First-principles data

Task: estimate the r²SCAN result for Ti3WCN (C2).
Answer: calculated Eg 0.00 eV

Task: estimate the HSE result for the (11-20) AgGaNBr surface (R3m) (8.3 Å thick).
Answer: VBM depth below vacuum 6.94 eV